Computed values

When the intermediate in the aqueous cleavage of the Si-Si bond of Si(SiH3)(OH)2-SiH3 (a cluster model of silicon) by water (4 further explicit waters, in pure water, direct path with no adduct; at this point: with the bond broken and a new group on the center) is calculated with ωB97M-V/SMD//B3LYP-D4, the charge of the central Si in Knizia's intrinsic atomic orbital scheme is 1.54 e and the leaving-silicon IAO charge is -0.22 e.

We ran ωB97M-V/SMD//B3LYP-D4 on the third activated complex of the reaction in which an aqueous HF2⁻ ion breaks the silicon–germanium bond of the SiGe model compound Si(GeH3)(OH)2-GeH3 (6 further explicit waters, etchant at 1 mol/L, associative path; at this point: H transfer) and found that its charge of the central Si in Knizia's intrinsic atomic orbital scheme is 1.59 e and its leaving-germanium IAO charge is -0.15 e.

When the second intermediate on the aqueous F⁻ pathway for breaking the Si-Ge bond of the Si(OH)F2-GeH3 cluster representing SiGe (3 further explicit waters, etchant at 1 mol/L, associative path; at this point: with the bond broken and a new group on the center) is calculated with ωB97M-V/SMD//B3LYP-D4, the charge of the central Si in Knizia's intrinsic atomic orbital scheme is 2.12 e and the leaving-germanium IAO charge is -0.39 e.

When the second intermediate in the aqueous cleavage of the Si-Si bond of SiH(OH)-SiH2 in the ring SiH(OH)(SiH2)4 (a cluster model of amorphous silicon) by OH⁻ (3 further explicit waters, etchant at 1 mol/L, associative path; at this point: with the bond broken and a new group on the center) is calculated with ωB97M-V/SMD//B3LYP-D4, the charge of the central Si in Knizia's intrinsic atomic orbital scheme is 1.23 e and the leaving-silicon IAO charge is -0.32 e.